Simulation summary

An O atom (of a hydroxyl; neighbours Zn at 2.14 Å (which has 4 O), In at 2.22 Å (6 O), Zn at 2.23 Å (5 O); H at 0.965 Å; 0.97 Å from the defect) at interstitial H (charge -1; as a hydroxyl; nearest metals Ga at 2.6 Å, In at 2.7 Å, In at 2.7 Å, Zn at 2.8 Å and Zn at 2.8 Å) in amorphous 3:1:2 indium-gallium-zinc oxide was studied in HSE06 on r²SCAN geometries (remark: such values missed their lab check; a learned potential made the glass; metals trap two of the electrons, and in HSE06 such forms are almost never as stable as charge +1; includes a lasting rearrangement of the glass), where its ¹⁷O C_Q equals -6.43 MHz and its electric field gradient asymmetry parameter equals 0.30.